TiNiSnS3 (No. 11), 2D sheet, 3-layer-thick film by vdW-DF2 => cleavage energy E_cl 0.5 J m⁻²
Ba3CaRu2O9 (No. 164) by HSE06 hybrid DFT => electronic density of states near the Fermi level (within about 0.4 eV) 0.407 states/eV per atom